At the r2SCAN ΔSCF on r2SCAN+rVV10 geometries level, a surface Si atom (bonded to 3 N, and to C of the adsorbate; 0.2 Å below the adsorbate-free surface's top heavy atom) beside intact adsorbed AlMe2(OiPr) on pristine β-Si3N4(0001) (adsorbate coverage of 0.67 per nm²) (remark: its lab check passed, but had no case like this; the surface is metastable, as it has a lower form; at best metastable, as a reacted form is lower) shows a Si 2p3/2 core-level binding energy (CLBE, from the surface's pre-adsorption vacuum level, aligned to one measured peak) of 106.45 eV, a binding energy offset of the silicon 2p3/2 photoemission peak from the substrate's own peak of -0.36 eV, a Si 2p3/2 CLS in the initial-state approximation, relative to the substrate peak of -0.38 eV and a final-state (screening) contribution to the Si 2p3/2 binding energy shift from the substrate line of 0.02 eV.

According to RPBE ΔSCF on r2SCAN+rVV10 geometries, a surface Si atom (bonded to 3 Co and 3 Si, and to N of the adsorbate; level with the adsorbate-free surface's top heavy atom) beside intact adsorbed HNEtMe on CoSi2(111) (bare, Si-Co-Si termination) (adsorbate coverage of 0.91 per nm²) (remark: its lab check passed, but had no case like this) has a Si 2p3/2 BE (vs. E_F, one-point calibration to experiment) of 99.53 eV and a binding energy offset of the silicon 2p3/2 photoemission peak from the substrate's own peak of 0.04 eV.

At the PBEsol ΔSCF on r2SCAN+rVV10 geometries level, a Si atom (bonded to 3 H and N, and to 2 Ni of the surface) of intact adsorbed SiH3(NEt2) on bare NiSi(010), in the setting Pnma, whose b is the shortest axis (coverage 0.89 per nm²) (remark: its lab check passed, but had no case like this; the thin slab distorts; the surface is metastable, as it has a lower form) shows a Si 2p3/2 BE (vs. E_F, one-point calibration to experiment) of 100.99 eV and a binding energy offset of the silicon 2p3/2 photoemission peak from the substrate's own peak of 1.23 eV.

According to r2SCAN ΔSCF on r2SCAN+rVV10 geometries, a surface Si atom (bonded to 3 Si, and to Cl and Mo of the adsorbate; 0.4 Å below the adsorbate-free surface's top heavy atom) beside reacted MoCl5 (split into Cl3Mo (on Si) and 2 × Cl (on Si)) on bare Si(100) in the p(2×2) buckled-dimer reconstruction (adsorbate coverage of 0.85 per nm²) (remark: its lab check passed, but had no case like this; other products may be lower) has a Si 2p3/2 core-level binding energy (CLBE, from the surface's pre-adsorption vacuum level, aligned to one measured peak) of 104.86 eV, a binding energy offset of the silicon 2p3/2 photoemission peak from the substrate's own peak of 0.62 eV, a Si 2p3/2 CLS in the initial-state approximation, relative to the substrate peak of 0.64 eV and a final-state (screening) contribution to the Si 2p3/2 binding energy shift from the substrate line of -0.02 eV.

According to PBEsol ΔSCF on r2SCAN+rVV10 geometries, a Si atom (bonded to 3 H and Si; one of 2 alike) of intact adsorbed Si2H6 on F-terminated amorphous HfO2 (6.7 F nm⁻²) (adsorbate coverage of 0.84 per nm²) (remark: its lab check passed, but had no case like this; one small patch, and a learned potential made the glass; the surface is metastable, as it has a lower form) has a Si 2p3/2 core-level binding energy (CLBE, from the surface's pre-adsorption vacuum level, aligned to one measured peak) of 106.60 eV.

At the HSE06 ΔSCF on r2SCAN+rVV10 geometries level, a surface Si atom (bonded to Si and 2 Ge, and to In of the adsorbate; 1.9 Å below the adsorbate-free surface's top heavy atom) beside reacted InMe3 (split into CH3ClIn (with Cl from the slab, on Si) and C2H6 (with no bond to the surface)) on Cl:Si0.5Ge0.5(100)-(2×1) with both atoms of every dimer singly Cl-terminated (adsorbate coverage of 0.82 per nm²) (remark: its lab check passed, but had no case like this; one random arrangement of the alloy; other products may be lower) shows a Si 2p3/2 core-level binding energy (CLBE, from the surface's pre-adsorption vacuum level, aligned to one measured peak) of 105.24 eV and a binding energy offset of the silicon 2p3/2 photoemission peak from the substrate's own peak of -0.19 eV.